DFT (PBEsol) predicts that γ-stannous fluoride has a lattice parameter a of 5.050 angstrom and a unit cell dimension c of 8.181 angstrom.

DFT (PBEsol) gives GeSi2O6 [C2] a lattice parameter a of 8.659 angstrom, a unit-cell parameter b of 4.923 angstrom, a unit cell dimension c of 5.506 angstrom and an interaxial angle β in the conventional cell of 90.64 °.

DFT-LDA predicts that the point defect Sb_Sn in ordered Sn0.125Ge0.875 [#25] (on 1 of 4 sublattice sites) has a lattice parameter a of 4.065 angstrom, a unit-cell parameter b of 13.25 angstrom, a unit cell dimension c of 7.060 angstrom, a mean dopant-site bond length (CN = 4) of 2.628 angstrom and a lattice volume change on a per-atom basis of 0.609 %.

DFT (PBEsol) predicts that Nb2W5 [C2/m] has a lattice parameter a of 9.541 angstrom, a unit-cell parameter b of 4.499 angstrom, a unit cell dimension c of 5.277 angstrom, a mass per unit volume of 16.28 g/cm³, a nearest-neighbor distance averaged over all atoms of 2.745 angstrom and an interaxial angle β in the conventional cell of 95.84 °.

DFT (PBEsol) gives the point defect Y_Sr in HfSrP2 [#166] (on 1 of 7 sublattice sites) a lattice parameter a of 3.847 angstrom, a unit cell dimension c of 20.08 angstrom, a mean dopant-site bond length (CN = 6) of 2.863 angstrom and a lattice volume change on a per-atom basis of -1.892 %.

DFT (PBE) predicts that Al substituting for Sn (site 1 of 4) in GeSn2N4 [Pm] (25% Al) has a lattice parameter a of 8.384 angstrom, a unit-cell parameter b of 3.280 angstrom, a unit cell dimension c of 8.410 angstrom, a mean dopant-site bond length (CN = 4) of 1.930 angstrom and a lattice volume change on a per-atom basis of -4.575 %.

DFT (PBEsol) predicts that the point defect Pb_Al in Al2SrSi2 [#164] (on 1 of 12 sublattice sites) has a lattice parameter a of 4.224 angstrom, a unit cell dimension c of 7.314 angstrom, a mean dopant-site bond length (CN = 4) of 2.716 angstrom and a lattice volume change on a per-atom basis of 2.020 %.

DFT (PBE) predicts that the point defect N_O (next to 2 Ru) in LaSbRu2O6 [#146] (8.33% N doping) has a lattice parameter a of 5.648 angstrom, a unit cell dimension c of 13.58 angstrom, a mean dopant-site bond length (CN = 2) of 1.786 angstrom and a lattice volume change on a per-atom basis of 2.535 %.

DFT (PBEsol) gives the point defect Ge_Ga in ordered Ga0.5Al0.5 [#166] (on 1 of 16 sublattice sites) a lattice parameter a of 2.887 angstrom, a unit cell dimension c of 14.08 angstrom, a mean dopant-site bond length (CN = 12) of 2.892 angstrom and a lattice volume change on a per-atom basis of 0.338 %.

DFT (PBEsol) predicts that the point defect Cl_N (site 5 of 7) in Ti4ZrHf2N7 [#107] (7.14% Cl doping) has a lattice parameter a of 3.074 angstrom, a unit cell dimension c of 32.52 angstrom, a mean dopant-site bond length (CN = 6) of 2.515 angstrom and a lattice volume change on a per-atom basis of 5.744 %.

rev-vdW-DF2 gives ordered W0.5Mo0.5Se0.5Te1.5 [#156] a lattice parameter a of 3.478 angstrom and a unit cell dimension c of 13.82 angstrom.

DFT (PBEsol) gives ordered Mg0.25Cd0.75S0.5Se0.5 [#8] a lattice parameter a of 13.90 angstrom, a unit-cell parameter b of 4.188 angstrom, a unit cell dimension c of 7.230 angstrom, a mass per unit volume of 4.678 g/cm³, a nearest-neighbor distance averaged over all atoms of 2.529 angstrom and an interaxial angle β in the conventional cell of 100.1 °.

DFT (PBE) gives tantalum pentoxide [#65] a lattice parameter a of 3.871 angstrom, a unit-cell parameter b of 13.14 angstrom and a unit cell dimension c of 3.889 angstrom.

DFT (PBE) gives the point defect Hf_Ti (next to 4 Li and 8 Ti) in LiAgTi2 [#99] (6.25% Hf doping) a lattice parameter a of 2.913 angstrom, a unit cell dimension c of 8.291 angstrom, a mean dopant-site bond length (CN = 12) of 2.991 angstrom and a lattice volume change on a per-atom basis of 0.969 %.

DFT-LDA gives the point defect Sb_Ge in ordered Ge0.125Si0.875 [#160] (on 1 of 4 sublattice sites) a lattice parameter a of 3.864 angstrom, a mean dopant-site bond length (CN = 4) of 2.547 angstrom and a lattice volume change on a per-atom basis of 1.196 %.

DFT (PBEsol) gives the point defect As_C (site 1 of 4) in ordered Ge0.25Si0.75C [#156] (on 1 of 16 sublattice sites) a lattice parameter a of 3.169 angstrom, a unit cell dimension c of 10.39 angstrom, a mean dopant-site bond length (CN = 4) of 2.242 angstrom and a lattice volume change on a per-atom basis of 4.654 %.